Calculated properties

Hg4Se3Te (space group R3m) (+2% equibiaxial strain in (0001)) was studied in OFR2, where its energy relative to the unstrained cell equals 5.689 meV/atom and its mean in-plane stress, positive in tension equals 1.497 GPa.